Simulation summary

V₂ZrCrO₆ [R3, no. 146] | DFT-HSE06 | mean linear thermal expansion at 300 K in the full quasi-harmonic approximation by HSE06: 5.5 10⁻⁶/K | share of the positive part of the expansion at 300 K that modes with a negative Grüneisen parameter cancel, by HSE06: 1 %
La2YSi6N11 [P4bm] | fully quasi-harmonic phonons in HSE06 (with r2SCAN's k-mesh correction) | mean linear thermal expansion at 300 K in the full quasi-harmonic approximation by HSE06: 3.3 10⁻⁶/K
Pd₃LaSe₄ [Pm3̄n, no. 223] | fully quasi-harmonic phonons in HSE06 (with r2SCAN's k-mesh correction) | mean linear thermal expansion at 300 K in the full quasi-harmonic approximation by HSE06: 8.7 10⁻⁶/K
Si3PON5 [P1] | fully quasi-harmonic phonons in HSE06 (with r2SCAN's k-mesh correction) | mean linear thermal expansion at 300 K in the full quasi-harmonic approximation by HSE06: 1.1 10⁻⁶/K
PrBO₃ [P1̄, no. 2] | fully quasi-harmonic phonons in HSE06 (with r2SCAN's k-mesh correction) | mean linear thermal expansion at 300 K in the full quasi-harmonic approximation by HSE06: 8.9 10⁻⁶/K
CoYC₂ [Amm2, no. 38] | fully quasi-harmonic phonons in HSE06 (with r2SCAN's k-mesh correction) | mean linear thermal expansion at 300 K in the full quasi-harmonic approximation by HSE06: 7.4 10⁻⁶/K
ScSbO₄ [P2₁/c, no. 14] | fully quasi-harmonic phonons in HSE06 (with r2SCAN's k-mesh correction) | mean linear thermal expansion at 300 K in the full quasi-harmonic approximation by HSE06: 3.9 10⁻⁶/K
C40 TaSi2 [P6222] | fully quasi-harmonic phonons in HSE06 (with r2SCAN's k-mesh correction) | mean linear thermal expansion at 300 K in the full quasi-harmonic approximation by HSE06: 6.9 10⁻⁶/K [measured: linear thermal expansion coefficient 8.8 10⁻⁶/K (298 K)]